DFT results

| crystal | symmetry | method | result |
|---|---|---|---|
| FeMn3 | P1 | r2SCAN | D_calc 6.76 g/cm3; energy relative to competing phases 97 meV per atom; cohesive energy per atom 3.49 eV per atom; DOS at the Fermi level 0.72 per eV per atom |
| InLiO6Si2(100) slab | C2/c | r2SCAN | surface energy γ 1.18 J/m2 |
| B4Rh4Y | P4_2/nmc | r2SCAN | heat of formation -0.64 eV per atom |
| Ni5AsTe2 | I4/mmm | r2SCAN+rVV10 | cell volume per atom 16.1 Å³ per atom |
| CuMg3Pd | P2_13 | r2SCAN+rVV10 | shear modulus 20 GPa; Young modulus 56 GPa |
| SrZnAl | C2/m | r2SCAN | magnetic moment 0.00 μB per atom |
| Ca6Se8Zr | Fm-3m | r2SCAN+rVV10 | heat of formation -2.17 eV per atom |
| ordered In0.5Ga0.5Te | I4/mcm | PBEsol | shear modulus 18 GPa; Young modulus 45 GPa |